Compound	Case	Functional	Remark	Result
SiH$_2$Cl$_2$(ads) → SiH$_2$Cl(ads) + Cl(ads) on C54-TiSi$_2$(131) (Si/Ti termination, a < b < c)	-	harmonic transition-state theory on RPBE//rev-vdW-DF2	it probably has a faster way to split	log₁₀ of the forward rate constant k$_f$ (s⁻¹) at 200 °C 9.3; log₁₀ of the forward rate constant k$_f$ (s⁻¹) at 300 °C 9.9; log₁₀ of the forward rate constant k$_f$ (s⁻¹) at 400 °C 10.3; log10(k$_{rev}$/s⁻¹) at 300 °C, per site at unit coverages -0.9; log10 of the reaction probability per incident gas molecule at 300 °C -1.0
Ge_2Si≡Ge• near SiO$_2$ on relaxed Si$_{0.25}$Ge$_{0.75}$(001)	d$_{int}$ = 0.5 Å (in Si$_{0.25}$Ge$_{0.75}$, from interface #2)	HISS	one site in one model; shallow levels aren't counted	stable charge state q at E$_F$ = E$_V$ (Si$_{0.25}$Ge$_{0.75}$) 0.00 e; stable charge state for the Fermi level at the Si$_{0.25}$Ge$_{0.75}$ conduction band minimum -1 e